Computed values

compound & space group & system & theory & remark & result \\
\hline
diamond cubic Si & Fd-3m & B on Si's site next to interstitial Mn, charge +1, spin 5/2, about C3v symmetry, nucleus: Mn with 1 B at 2.21 Å and 9 Si at 2.48 to 2.82 Å, part of the defect and with the most spin & PBEsol on HSE06 geometries & - & atomic spin population (Voronoi partitioning) 3.263 electrons \\
4H-SiC & P63mc & F on C's site next to N on C's site, 4H polytype, charge +1, spin 1/2, on the hexagonal site of C and the quasi-cubic site of C, about C1 symmetry, nucleus: C with 4 Si at 1.88 to 1.91 Å, 4.87 Å from the atom with the most spin & r2SCAN on HSE06 geometries & this charge is never the stable one & atomic spin population (Voronoi partitioning) 0.034 electrons \\
β-Si₃N₄ & - & Ti_Si–V_N, charge -3, spin 1, on the N site with 3 Si at a mean 1.74 Å, about Cs symmetry, nucleus: Si with 4 N at 1.67 to 1.74 Å, 4.96 Å from the atom with the most spin, mean of 2 alike & DFT-HSE06 & the ground state is unsure & atomic spin population (Voronoi partitioning) 0.005 electrons; site-projected net spin of s character (PAW sphere) 0.002 electrons; PAW-sphere p spin population of the atom 0.002 electrons \\
monoclinic HfO2 & P21/c & W on Hf's site, charge -2, spin 1, about C1 symmetry, nucleus: Hf with 7 O at 2.04 to 2.32 Å, 2.87 Å from the atom with the most spin & DFT-HSE06 & this charge is never the stable one & atomic spin population (Voronoi partitioning) -0.069 electrons; site-projected net spin of s character (PAW sphere) -0.001 electrons; PAW-sphere p spin population of the atom -0.001 electrons; N_d↑ − N_d↓ in the atom's PAW sphere -0.055 electrons \\